Formula	Symmetry	Case	Theory	Calculated widest gap near the Fermi level [eV]	Calculated gap between filled and empty levels [eV]
BeZn7Te8	Amm2	Cd substituting for Zn (site 2 of 4), 1 in 14	DD-RSH-CAM	2.678	2.678